At the r2SCAN ΔSCF on r2SCAN+rVV10 geometries level, a Br atom (bonded to Hf, and to Mo of the surface; one of 2 alike) of intact adsorbed HfBr4 on clean Mo(110) surface (surface concentration Γ = 0.89 nm⁻²) (remark: its lab check passed, but had no case like this; partly dissociated, with a bond stretched by over 18%) shows a BE(Br 3d5/2) relative to the Fermi edge with single-line experimental calibration of 69.53 eV.